Nb5In (space group P4/mmm)
functional: r²SCAN
resistivity from phonons at 300 K (in the basal plane): 24.05 μΩ cm
resistivity from phonons at 300 K (along c): 49.06 μΩ cm
electron-phonon coupling constant λ: 0.599
electrons' mean free path at 300 K: 4.456 nm

SrRhGa (space group P4/nmm)
functional: MACE-MPA-0 (machine-learned potential)
remark: without LO-TO splitting
top optical phonon: 209 cm⁻¹

PdTeSe (space group Pmn21)
functional: r²SCAN
volume: 23.3 Å³ per atom

Ba2AsI (space group R-3m)
functional: HSE
highest zone-centre vibration of the computed cell: 136.7 cm⁻¹

PtPdNi2Si2 (space group P4mm)
functional: PBEsol+DMFT
largest lasting moment of a d shell in the paramagnet: 0.000 μB
largest instantaneous moment of a d shell: 0.952 μB
mass enhancement of the quasiparticles: 1.085

MgZn3Se4 (space group P-43m)
functional: GGA-PBEsol
remark: without LO-TO splitting
top optical phonon: 298 cm⁻¹

Zr2NbMo5 (space group C2/m)
functional: MACE-MPA-0 (machine-learned potential)
lowest optical phonon at the zone centre (negative if imaginary): 96.95 cm⁻¹

CaAgO2 (space group C2/m)
functional: MACE-MPA-0 (machine-learned potential)
remark: doubtful
volume: 13.8 Å³ per atom

Cd6S3SeTe2 (space group P3m1)
functional: Stillinger-Weber (force field)
volume: 28.1 Å³ per atom

HfSiO4 (space group I41/amd), +1% biaxial strain in the (001) plane
functional: HSE06+BSE
binding energy of the lowest direct exciton: 1.054 eV
energy of the lowest bright exciton: 6.410 eV
refractive index at 589 nm with excitons: 1.985

AuCu5 (space group P-62m)
functional: WC
density of states within about 0.2 eV of the Fermi level: 0.328 states/eV per atom

Ba2ScBiO6 (space group R-3)
functional: mBEEF
remark: doubtful
hole mass (harmonic mean over directions): 1.424 m_e

LuAlNb2O8 (space group Cm)
functional: GGA-PBEsol
elastic Debye temperature: 425.0 K

Sr2AsBr (space group R-3m)
functional: r²SCAN
static permittivity: 11.6

Ba3SrNb2O9 (space group P-3m1), -1.5% biaxial strain parallel to (10-10)
functional: SevenNet-0 (machine-learned potential)
remark: without LO-TO splitting
top optical phonon: 798 cm⁻¹

Sc3RhNi2 (space group P4/mmm)
functional: HSE
energy of formation: -0.75 eV per atom

MgCd3O4 (space group P-43m), -0.75% axial strain in the [110] direction
functional: HSE12
theoretical smallest direct gap: 2.256 eV
energy relative to the unstrained cell: 0.206 meV/atom
uniaxial stress, positive in tension: -0.591 GPa

Ag4Br3I (space group I-42m)
functional: GGA-PBEsol
volume: 30.0 Å³ per atom

zinc zirconate (space group Pnma)
functional: GGA-PBEsol
volume: 11.3 Å³ per atom

CsSnTlCl6 (space group P312)
functional: GW (G0W0@HSE06)
theoretical smallest direct gap: 4.046 eV

InAlBP3 (space group Pmn21)
functional: GGA-PBEsol
bulk modulus: 91 GPa

In6P3AsSb2 (space group P3m1)
functional: GGA-PBEsol
shear modulus (Hill average): 24.12 GPa
Young's modulus (Hill average): 63.01 GPa
elastic constant C11: 89.61 GPa
elastic constant C12: 39.90 GPa
elastic constant C13: 31.70 GPa
elastic constant C33: 102.5 GPa

Ta2Pt (space group I4/mmm)
functional: N12
elastic constant C44: 94.88 GPa

GaBNP (space group P3m1)
functional: GW (G0W0@PBE)
theoretical smallest direct gap: 1.523 eV